First-principles data

YInO3 (Pnma, #62) by DFT (LDA) => ΔE_f -2.8 eV atom⁻¹
Ca6Ni2PdIn3 (Cmmm, #65) by PET-OMat-S (machine-learned potential) (remark: doubtful: it relaxed to a cell whose proportions differ from the given one's by over 8%) => incompressibility 40 GPa
SrCa2Zn3 (P4/mmm, #123) by PET-OMAD-S (machine-learned potential) => wavenumber of the lowest-lying optical phonon at the Brillouin zone centre (negative if imaginary) 73.89 cm⁻¹
ScNbO4 (C2/m, #12), +2.4% biaxial strain in the (001) plane, other dimensions held by DFT (r2SCAN) => wavenumber of the lowest-lying optical phonon at the Brillouin zone centre (negative if imaginary) -32.37 cm⁻¹
Ca2Ti3O8 (C2/m), at 15 GPa by DFT (PBEsol) => computed E_g^dir 3.087 eV
ScGaAlN3 (I4mm, #107) by rSCAN => computed E_g^dir 1.240 eV
Ca2Pt2Ga (Immm, #71) by hybrid DFT (HSE06) (remark: without LO-TO splitting) => ω_max(Γ) 223 cm⁻¹
Si2MoVN4 (P3m1, #156) by DFT (LDA) (remark: doubtful: it includes the strain energy of another functional's geometry) => ΔE_f -0.9 eV atom⁻¹
Mg2PtAuGa (C2/c, #15) by PET-OMat-S (machine-learned potential) => volume per atom 19 A^3/atom
GeV3C3Sn (Amm2) by DFT (PBEsol) => volume per atom 14 A^3/atom
Sn2MnO4 (P42/mbc, #135) by DFT (PBEsol) (remark: not the ground state; without LO-TO splitting) => ω_max(Γ) 623 cm⁻¹
MgNi2AuN (P4/mmm, #123) by DFT (r2SCAN) => D(E) averaged from about 0.4 eV below to about 0.4 eV above E_F 0.606 states/eV per atom
Zr4AuIn3 (P4/mmm) by hybrid DFT (HSE06) => computed band gap 0.0 eV
Rb2CaCdF6 (Fm-3m, #225) by DFT (PBEsol) => ΔE_f -2.9 eV atom⁻¹
TiCoGe (P63/mmc, #194) by hybrid DFT (HSE06) (remark: doubtful: a missing or small moment may come from starting with too little spin, or none) => wavenumber of the lowest-lying optical phonon at the Brillouin zone centre (negative if imaginary) 135.8 cm⁻¹
Cs4Zn2SnSi (Amm2) by PET-OMat-S (machine-learned potential) => volume per atom 42 A^3/atom